Simulation summary

monoclinic zirconium dioxide (P2$_1$/c), oxygen monovacancy (V$_{\mathrm{O}}$), charge -1, spin 1/2, on the O site with 4 Zr at a mean 2.21 Å, about C1 symmetry, nucleus: Zr with 6 O at 2.11 to 2.22 Å, 3.31 Å from the atom with the most spin
functional: PBEsol on HSE06 geometries
remark: hardly checked against measurements for such a metal; the orbital term is left out, and may be large; the isotropic part lacks core polarization
anisotropic component (A∥ − A$_{iso}$)/2 of the ⁹¹Zr hyperfine tensor: -7.55 MHz

HZO (Pc), substitutional gallium on the hafnium site (Ga$_{\mathrm{Hf}}$), polar orthorhombic phase, Hf and Zr in alternate (001) planes, charge -2, spin 1/2, about C1 symmetry, nucleus: Zr with 7 O at 2.01 to 2.29 Å, 3.46 Å from the atom with the most spin
functional: HSE06 hybrid DFT
remark: this charge is never the stable one; the isotropic part lacks core polarization
anisotropic component (A∥ − A$_{iso}$)/2 of the ⁹¹Zr hyperfine tensor: -0.61 MHz